Computed values

With DFT (PBEsol), we obtain for α-MgH2 (P4_2/mnm) a polycrystalline shear modulus in the Voigt-Reuss-Hill approximation of 32.68 GPa, a modulus of elasticity (Hill average) of 81.01 GPa, an elastic stiffness constant C11 of 68.76 GPa, an elastic stiffness constant C12 of 41.41 GPa and an elastic stiffness constant C13 of 31.24 GPa. Calculations on TiGe (P6_3mc) (at the lattice parameters of SnGe) with DFT (PBEsol) yield a calculated minimum direct band gap of 0.553 eV.